## Cu3FePdO8 (R3m)
r2SCAN results
density: 5.62 g/cm³
energy above competing phases: 63 meV/atom
cohesive energy: 4.05 eV/atom

## TiNiAs (P-62m), no spin
r2SCAN results
density: 7.36 g/cm³
cohesive energy: 4.86 eV/atom
states at Fermi level: 1.09 per eV per atom

## rhombohedral Sr₂BN₂Br (R3̄m, No. 166)
r2SCAN results
density: 3.74 g/cm³
energy above competing phases: -49 meV/atom
cohesive energy: 5.06 eV/atom
lab value: Sr2BN2Br (trigonal): density 3.77 g/cm³ (X-ray density)

## cubic OsMg₂H₆ (Fm3̄m, No. 225)
r2SCAN results
density: 5.55 g/cm³
energy above competing phases: -122 meV/atom
cohesive energy: 3.24 eV/atom

## TaMnPt2Sn2 (I-42d)
PBE results
density: 11.63 g/cm³
energy above competing phases: 71 meV/atom
cohesive energy: 5.30 eV/atom
states at Fermi level: 0.30 per eV per atom

## cubic Mn₇O₁₂As (F4̄3m, No. 216)
r2SCAN results
density: 4.97 g/cm³
energy above competing phases: 80 meV/atom
cohesive energy: 4.87 eV/atom
states at Fermi level: 0.24 per eV per atom

## rhombohedral V₂LuRbO₇ (R3, No. 146)
r2SCAN results
density: 3.98 g/cm³
energy above competing phases: 23 meV/atom
cohesive energy: 6.02 eV/atom

## hexagonal NiPo (nickel polonide) (P6₃/mmc, No. 194)
r2SCAN results
density: 11.01 g/cm³
energy above competing phases: 102 meV/atom
cohesive energy: 3.37 eV/atom
states at Fermi level: 0.60 per eV per atom

## monoclinic TiCu₂Br₆ (C2/m, No. 12)
r2SCAN results
density: 4.26 g/cm³
cohesive energy: 3.17 eV/atom

## orthorhombic CoKO₂ (Pna2₁, No. 33)
r²SCAN+U results
density: 3.53 g/cm³
energy above competing phases: 29 meV/atom
lab value: CoKO2 (tetragonal, P4/nmm): density 3.65 g/cm³ (powder, directly measured, not X-ray density)

## cubic TaO (tantalum monoxide) (Fm3̄m, No. 225)
r2SCAN results
density: 14.70 g/cm³
energy above competing phases: 1219 meV/atom
cohesive energy: 6.36 eV/atom
states at Fermi level: 0.61 per eV per atom

## monoclinic Fe₄ZnCuO₈ (Cm, No. 8)
r²SCAN+U results
density: 5.31 g/cm³
energy above competing phases: 55 meV/atom